{"compound": "gallium nitride", "system": "uniaxial strain ∥ [112̄0]: +1%", "method": "DFT (PBEsol)", "strain energy [meV atom⁻¹]": 1.025, "σ_uniaxial (tensile > 0) [GPa]": 2.817}